Li₃S₄TiTl in P4̄3m, No. 215 was studied in r2SCAN+rVV10, where its nearest-neighbour Ti–S distance equals 2.24 Å, its nearest-neighbour Li–S distance equals 2.53 Å and its nearest-neighbour Tl–S distance equals 3.02 Å.